Simulation summary

HF₂⁻-mediated Si–N bond breaking in the Si(NH₂)₃-NHSi(OH)₃ cluster model of silicon nitride in water, with 3 extra explicit water molecules and 1 M etchant, via an associative route by ωB97M-V/SMD//B3LYP-D4 (remark: this method missed its lab check) => electronic energy of the entrance-channel complex relative to the separated-reactant asymptote -84.9 kJ/mol, E$_{el}$(TS1, Si-F formation) − E$_{el}$(separated reactants) -56.9 kJ/mol, ΔE$_{el}$ (separated reactants → INT1 adduct) -107.4 kJ/mol, E$_{el}$(TS2, 2 H transfers) − E$_{el}$(separated reactants) -56.7 kJ/mol, electronic energy of the second reaction intermediate (adduct) measured from the reactants at infinite separation -114.7 kJ/mol, relative electronic energy of TS3 (H transfer, separated reactants set to zero) -81.3 kJ/mol
Zn at the Σ9 (114)[1-10] symmetric tilt grain boundary in bcc Mo, substituting for Mo, 2.37 solute atoms per nm² by r2SCAN + Landauer transport (remark: this method missed its lab check on pure metals' clean boundaries; may not be converged) => segregation-induced change in GB specific resistance -0.060 fΩ m², Sharvin-corrected specific resistance 0.830 fΩ m², 1 − T̄ (T̄ = mean electron transmission probability) 50.5 %, Landauer conductance divided by cross-sectional area 0.6082 ×10¹⁵ S/m²
a-In–Ga–Zn–O with cation ratio In:Ga:Zn = 1:3:6, Ga atom (bonded to 4 O; 3.73 Å from the defect) at an O vacancy holding two H (charge +2; as one H on metal and a hydroxyl; the missing O was bonded to 1 Ga and 3 Zn; nearest metals Ga at 1.8 Å, Zn at 2.1 Å, Zn at 2.3 Å, Zn at 2.8 Å and Zn at 3.3 Å) by r²SCAN (remark: not checked against measurements; a learned potential made the glass; the structure isn't a minimum in HSE06; without the cell's charged background, about 0.2 eV higher per unit of positive charge; with the core hole its sign may differ) => initial-state Ga 1s core-level shift (CLS) from the mean Ga binding energy in the defect-free film 0.59 eV, initial-state Ga 1s core-level binding energy shift relative to the same atom in the defect-free structure -0.01 eV
aqueous-phase reaction Si(GeH$_{3}$)(SiH$_{3}$)(OH)-SiH$_{3}$ + H2O (Si–Si cleavage, SiGe cluster model), neat H₂O, direct path not via an adduct, 3 added explicit H₂O by ωB97M-V/SMD//B3LYP-D4 (remark: this method missed its lab check) => Gibbs energy change ΔG for forming the prereaction complex from the separated reactants at 25 °C 11.9 kJ/mol, ΔG‡ relative to separated reactants at 25 °C (TS1: Si–O forming, Si–Si breaking, H transfer) 108.0 kJ/mol, Gibbs free energy of the intermediate (bond cleaved, new group on the central atom) relative to the separated reactants at 25 °C 95.6 kJ/mol, TS2 free energy referenced to the free reactants (H-transfer step, T = 25 °C) 97.8 kJ/mol, relative free energy of the product complex (PC) at 25 °C, with the sum of the isolated reactants set to zero -76.3 kJ/mol
wurtzite-structure AlN alloyed with Sc at 41.7% cation-site occupancy, Sc atoms filling entire columns along c, σ = 0, Al$_{28}$Sc$_{20}$N$_{48}$ supercell, monodomain by LDA => elastic stiffness C$_{11}$ 301 GPa, elastic stiffness C$_{12}$ 168 GPa, elastic stiffness C$_{13}$ 144 GPa, elastic stiffness C$_{33}$ 151 GPa, elastic stiffness C$_{44}$ 108 GPa
electron-impact ion-pair formation from gas-phase TaHF$_{2}$ giving TaHF⁺ and F⁻ by CCSD(T)//ωB97X-D3(BJ) (remark: not checked against measurements; a ground state's spin is unsure) => 0 K thermochemical threshold energy 11.15 eV
SiCl$_{3}$N(CH$_{3}$)$_{2}$ on the Si/Ti-terminated C54 TiSi$_{2}$(131) surface (a < b < c setting) by r2SCAN+rVV10//rev-vdW-DF2 (remark: the same calculation in rev-vdW-DF2 missed its lab check) => ΔE$_{ads}$ (negative for stable adsorption) -1.27 eV, E$_{f}$ vs. CH$_{4}$(g), NH$_{3}$(g), SiH$_{4}$(g), HCl(g) and H$_{2}$(g) -2.28 eV
rutile TiO$_{2}$, W-for-Ti substitution, charge +1, spin 1/2, about D2h symmetry, nucleus: Ti with 6 O at 1.94 to 2.00 Å, 3.6 Å from the atom with the most spin, mean of 4 alike by DD-PBE0 on HSE06 geometries => net unpaired spin inside the atomic Voronoi polyhedron 0.023 electrons